First-principles data

trigonal ordered Ba₀.₅Ca₀.₅Si₂ (P3̄m1) / DFT-PBEsol / computed band gap: 0.00 eV
WMo3S8 (P-6m2), +3.38% shear strain between [1-100] and [0001] / LDA (VWN) / computed band gap: 0.81 eV
tetragonal CsKMg₂Sb₂ (P4mm) / DFT-PBEsol / computed band gap: 1.04 eV
cubic ScZrRuFe (F4̄3m), (001) plane strained biaxially by -2.25% / DFT-HSE06 / computed band gap: 0.00 eV
monoclinic Mg₃Cd₃HfO₈ (C2/m) / DD-RSH-CAM / computed band gap: 3.96 eV
SrIrZn2 (R3m), -1.5% biaxial strain in the (0001) plane / DFT-HSE06 / computed band gap: 0.00 eV
hexagonal RuNi₂Cu (P6̄m2), -0.75% [11̄00] uniaxial strain / HISS / computed band gap: 0.00 eV
cubic SrCaZnGa (F4̄3m) / DFT-HSE06 / computed band gap: 0.00 eV
monoclinic Ga₂BAlN₃As (Pm) / DFT (LDA) / computed band gap: 0.27 eV
monoclinic Cd₃ZnSe₃Te (Cm), at 3 gigapascals / rSCAN / computed band gap: 0.98 eV
hexagonal Zn₄InGaO₇ (P6₃/mmc), (112̄0) plane strained biaxially by -3.6% / HLE16 / computed band gap: 2.97 eV [expt.: Zn4InGaO7 (amorphous): optical gap = 2.85 eV (298 K, nominal target composition, film Zn content differs, Tauc plot)]
monoclinic W₂MoS₆ (Cm) / HSE12s / computed band gap: 1.42 eV